Relaxed structures from a DFT study of atomic H adsorbed on Ni-terminated δ-Ni2Si(100) (axes b < a < c) precovered with 7.6 H per nm²

They can include metastable forms and reference structures, such as a clean host or a free molecule. Learned potentials proposed many of the starting structures, and made any amorphous part.

A slab (H9Ni48Si24), relaxed in rev-vdW-DF2 with the first 32 atoms held:
81
Lattice="10.2355 0 0 -0.551 10.2207 0 0 0 20" pbc="T T F"
Ni 0.311 1.679 6
Ni 7.85 4.234 6
Ni 5.154 6.789 6
Ni 2.457 9.344 6
Ni 4.737 0.949 6.646
Ni 2.041 3.504 6.646
Ni 9.58 6.059 6.646
Ni 6.883 8.614 6.646
Si 9.008 0.055 6.872
Si 6.311 2.61 6.872
Si 3.615 5.165 6.872
Si 0.918 7.72 6.872
Si 2.542 1.332 7.232
Si -0.155 3.887 7.232
Si 7.384 6.443 7.232
Si 4.687 8.998 7.232
Ni 8.507 2.226 7.459
Ni 5.81 4.782 7.459
Ni 3.114 7.337 7.459
Ni 0.417 9.892 7.459
Ni 6.777 0.401 8.104
Ni 4.081 2.956 8.104
Ni 1.384 5.511 8.104
Ni 8.923 8.067 8.104
Ni 0.762 2.154 8.508
Ni 8.3 4.709 8.508
Ni 5.604 7.264 8.508
Ni 2.907 9.819 8.508
Ni 9.268 0.329 9.154
Ni 6.571 2.884 9.154
Ni 3.874 5.439 9.154
Ni 1.178 7.994 9.154
Si 4.987 1.204 9.304
Si 2.291 3.767 9.285
Si 9.828 6.323 9.285
Si 7.124 8.877 9.304
Si 8.757 2.49 9.776
Si 6.053 5.031 9.774
Si 3.364 7.601 9.755
Si 0.653 10.148 9.774
Ni 2.775 1.577 9.945
Ni 0.091 4.147 9.94
Ni 7.616 6.688 9.945
Ni 4.915 9.238 9.986
Ni 7.212 0.86 10.492
Ni 4.513 3.397 10.499
Ni 1.851 6.004 10.537
Ni 9.34 8.522 10.499
Ni 0.297 1.662 11.126
Ni 7.835 4.219 11.126
Ni 5.128 6.756 11.086
Ni 2.425 9.317 11.086
Ni 4.693 0.907 11.52
Ni 2.016 3.475 11.487
Ni 9.552 6.033 11.487
Ni 6.843 8.568 11.521
Si 6.242 2.543 12.051
Si 3.548 5.102 12.054
Si 0.859 7.65 12.054
Si 8.394 10.202 12.051
Si 2.506 1.293 12.3
Si -0.192 3.849 12.284
Si 7.347 6.404 12.3
Ni 8.445 2.161 12.436
Ni 5.746 4.719 12.439
Si 4.674 8.983 12.36
Ni 0.358 9.825 12.439
Ni 3.067 7.287 12.548
Ni 6.766 0.389 12.871
Ni 4.053 2.947 12.879
Ni 1.357 5.482 12.883
Ni 8.915 8.039 12.879
H 3.877 8.141 13.604
H 7.718 1.399 13.751
H 3.095 1.985 13.768
H 5.028 3.957 13.752
H 0.414 4.487 13.757
H 2.305 6.488 13.784
H 8.006 7.031 13.768
H -0.36 9.062 13.752
H 5.369 9.717 13.847

A slab (H9Ni48Si24), relaxed in rev-vdW-DF2 with the first 32 atoms held:
81
Lattice="10.2355 0 0 -0.551 10.2207 0 0 0 20" pbc="T T F"
Ni 0.311 1.679 6
Ni 7.85 4.234 6
Ni 5.154 6.789 6
Ni 2.457 9.344 6
Ni 4.737 0.949 6.646
Ni 2.041 3.504 6.646
Ni 9.58 6.059 6.646
Ni 6.883 8.614 6.646
Si 9.008 0.055 6.872
Si 6.311 2.61 6.872
Si 3.615 5.165 6.872
Si 0.918 7.72 6.872
Si 2.542 1.332 7.232
Si -0.155 3.887 7.232
Si 7.384 6.443 7.232
Si 4.687 8.998 7.232
Ni 8.507 2.226 7.459
Ni 5.81 4.782 7.459
Ni 3.114 7.337 7.459
Ni 0.417 9.892 7.459
Ni 6.777 0.401 8.104
Ni 4.081 2.956 8.104
Ni 1.384 5.511 8.104
Ni 8.923 8.067 8.104
Ni 0.762 2.154 8.508
Ni 8.3 4.709 8.508
Ni 5.604 7.264 8.508
Ni 2.907 9.819 8.508
Ni 9.268 0.329 9.154
Ni 6.571 2.884 9.154
Ni 3.874 5.439 9.154
Ni 1.178 7.994 9.154
Si 4.987 1.212 9.286
Si 2.29 3.768 9.286
Si 9.821 6.322 9.304
Si 7.132 8.869 9.304
Si 8.75 2.477 9.773
Si 6.061 5.046 9.754
Si 3.35 7.593 9.773
Si 0.667 10.156 9.775
Ni 2.788 1.592 9.941
Ni 0.077 4.133 9.945
Ni 4.92 9.242 9.945
Ni 7.612 6.683 9.986
Ni 7.21 0.842 10.499
Ni 4.548 3.449 10.538
Ni 1.801 5.967 10.499
Ni 9.358 8.525 10.492
Ni 0.296 1.664 11.126
Ni 7.824 4.201 11.087
Ni 5.122 6.762 11.087
Ni 2.443 9.328 11.126
Ni 4.713 0.92 11.488
Ni 2.014 3.478 11.488
Ni 9.54 6.013 11.52
Ni 6.839 8.572 11.52
Si 0.855 7.648 12.05
Si 6.245 2.547 12.055
Si 3.556 5.096 12.055
Si 8.388 10.209 12.051
Si 2.505 1.294 12.285
Si -0.191 3.85 12.301
Si 4.652 8.959 12.302
Ni 8.444 2.164 12.44
Si 7.37 6.427 12.36
Ni 3.054 7.27 12.44
Ni 0.356 9.827 12.437
Ni 5.764 4.732 12.551
Ni 6.751 0.391 12.879
Ni 4.053 2.928 12.884
Ni 1.376 5.484 12.879
Ni 8.912 8.054 12.871
H 6.573 5.587 13.607
H 7.723 1.403 13.752
H 3.111 1.933 13.758
H 5.005 3.932 13.786
H 0.467 4.477 13.769
H 2.333 6.51 13.752
H 8.065 7.161 13.846
H -0.37 9.061 13.751
H 5.243 9.65 13.769

A slab (H9Ni48Si24), relaxed in rev-vdW-DF2 with the first 32 atoms held:
81
Lattice="10.2355 0 0 -0.551 10.2207 0 0 0 20" pbc="T T F"
Ni 0.311 1.679 6
Ni 7.85 4.234 6
Ni 5.154 6.789 6
Ni 2.457 9.344 6
Ni 4.737 0.949 6.646
Ni 2.041 3.504 6.646
Ni 9.58 6.059 6.646
Ni 6.883 8.614 6.646
Si 9.008 0.055 6.872
Si 6.311 2.61 6.872
Si 3.615 5.165 6.872
Si 0.918 7.72 6.872
Si 2.542 1.332 7.232
Si -0.155 3.887 7.232
Si 7.384 6.443 7.232
Si 4.687 8.998 7.232
Ni 8.507 2.226 7.459
Ni 5.81 4.782 7.459
Ni 3.114 7.337 7.459
Ni 0.417 9.892 7.459
Ni 6.777 0.401 8.104
Ni 4.081 2.956 8.104
Ni 1.384 5.511 8.104
Ni 8.923 8.067 8.104
Ni 0.762 2.154 8.508
Ni 8.3 4.709 8.508
Ni 5.604 7.264 8.508
Ni 2.907 9.819 8.508
Ni 9.268 0.329 9.154
Ni 6.571 2.884 9.154
Ni 3.874 5.439 9.154
Ni 1.178 7.994 9.154
Si 4.987 1.211 9.332
Si 2.297 3.767 9.325
Si 9.834 6.323 9.293
Si 7.125 8.882 9.312
Si 8.754 2.493 9.772
Si 6.061 5.043 9.778
Si 3.366 7.599 9.75
Si 0.66 10.153 9.757
Ni 2.773 1.573 9.945
Ni 7.631 6.702 9.944
Ni 0.101 4.146 9.954
Ni 4.912 9.248 9.99
Ni 7.199 0.869 10.5
Ni 4.52 3.405 10.498
Ni 1.864 5.994 10.548
Ni 9.373 8.553 10.54
Ni 2.416 9.315 11.043
Ni 0.294 1.651 11.07
Ni 7.865 4.232 11.107
Ni 5.13 6.788 11.08
Ni 9.571 6.043 11.496
Ni 6.853 8.586 11.528
Ni 4.683 0.912 11.575
Ni 2.021 3.456 11.557
Si 6.255 2.552 12.057
Si 3.552 5.11 12.073
Si 0.866 7.666 12.063
Si 8.411 10.212 12.056
Si 2.529 1.315 12.287
Si -0.174 3.852 12.307
Si 7.371 6.428 12.301
Ni 8.463 2.17 12.418
Ni 5.775 4.751 12.359
Si 4.682 9.006 12.368
Ni 3.074 7.307 12.55
Ni 0.38 9.848 12.558
Ni 6.786 0.402 12.893
Ni 4.102 2.983 12.912
Ni 1.365 5.499 12.903
Ni 8.923 8.05 12.904
H 1.792 0.532 13.576
H 3.859 8.183 13.607
H 7.775 1.422 13.745
H 5.124 4.034 13.678
H 0.388 4.547 13.778
H 2.307 6.529 13.79
H 8.009 7.029 13.779
H -0.362 9.057 13.806
H 5.438 9.678 13.859

A slab (H9Ni48Si24), relaxed in rev-vdW-DF2 with the first 32 atoms held:
81
Lattice="10.2355 0 0 -0.551 10.2207 0 0 0 20" pbc="T T F"
Ni 0.311 1.679 6
Ni 7.85 4.234 6
Ni 5.154 6.789 6
Ni 2.457 9.344 6
Ni 4.737 0.949 6.646
Ni 2.041 3.504 6.646
Ni 9.58 6.059 6.646
Ni 6.883 8.614 6.646
Si 9.008 0.055 6.872
Si 6.311 2.61 6.872
Si 3.615 5.165 6.872
Si 0.918 7.72 6.872
Si 2.542 1.332 7.232
Si -0.155 3.887 7.232
Si 7.384 6.443 7.232
Si 4.687 8.998 7.232
Ni 8.507 2.226 7.459
Ni 5.81 4.782 7.459
Ni 3.114 7.337 7.459
Ni 0.417 9.892 7.459
Ni 6.777 0.401 8.104
Ni 4.081 2.956 8.104
Ni 1.384 5.511 8.104
Ni 8.923 8.067 8.104
Ni 0.762 2.154 8.508
Ni 8.3 4.709 8.508
Ni 5.604 7.264 8.508
Ni 2.907 9.819 8.508
Ni 9.268 0.329 9.154
Ni 6.571 2.884 9.154
Ni 3.874 5.439 9.154
Ni 1.178 7.994 9.154
Si 4.984 1.209 9.28
Si 2.289 3.766 9.283
Si 9.826 6.319 9.28
Si 7.129 8.874 9.29
Si 8.754 2.49 9.759
Si 6.053 5.037 9.77
Si 3.356 7.593 9.77
Si 0.667 10.153 9.759
Ni 2.781 1.581 9.95
Ni 0.081 4.139 9.95
Ni 7.613 6.689 9.957
Ni 4.921 9.239 9.957
Ni 7.203 0.865 10.498
Ni 4.516 3.415 10.507
Ni 1.819 5.971 10.507
Ni 9.363 8.517 10.498
Ni 0.315 1.682 11.126
Ni 7.824 4.195 11.145
Ni 2.42 9.316 11.144
Ni 5.1 6.732 11.156
Ni 4.723 0.918 11.486
Ni 2.019 3.481 11.484
Ni 9.55 6.043 11.486
Ni 6.821 8.549 11.512
Si 8.981 0.026 11.881
Si 6.248 2.514 12.08
Si 3.544 5.091 12.082
Si 0.826 7.652 12.08
Si 2.498 1.282 12.286
Si -0.202 3.841 12.286
Si 7.338 6.339 12.282
Si 4.587 8.946 12.282
Ni 8.44 2.137 12.466
Ni 5.74 4.681 12.494
Ni 3.017 7.261 12.494
Ni 0.331 9.82 12.466
Ni 6.777 0.29 12.886
Ni 4.042 2.921 12.878
Ni 1.351 5.471 12.878
Ni 8.812 8.061 12.885
H 7.307 9.059 13.104
H 8.092 6.888 13.744
H 5.095 9.728 13.745
H 7.693 1.358 13.756
H 3.112 1.916 13.758
H 4.998 3.898 13.789
H 0.398 4.488 13.758
H 2.276 6.477 13.789
H -0.406 9.034 13.756
